Computed values

r2SCAN meta-GGA run on NaHfOsH6 in F-43m finished: total magnetic moment per atom = 0.09 Bohr magnetons per atom
r2SCAN meta-GGA run on Mn3Pt in P-4m2 finished: total magnetic moment per atom = 0.00 Bohr magnetons per atom
r2SCAN meta-GGA run on ScRu2Au3Zn4 in R-3m finished: total magnetic moment per atom = 0.00 Bohr magnetons per atom
r2SCAN meta-GGA run on Ti3VFe2P3 in Amm2 finished: total magnetic moment per atom = 0.00 Bohr magnetons per atom
DFT (PBE) run on SrS3 in Aea2 finished: total magnetic moment per atom = 0.00 Bohr magnetons per atom
r2SCAN meta-GGA run on Cs2TeBr2F4 in I4/mmm finished: total magnetic moment per atom = 0.00 Bohr magnetons per atom
r2SCAN meta-GGA run on rock-salt CsF in Fm-3m finished: total magnetic moment per atom = 0.00 Bohr magnetons per atom
r²SCAN+rVV10 run on TlTaS3 in R-3 finished: total magnetic moment per atom = 0.00 Bohr magnetons per atom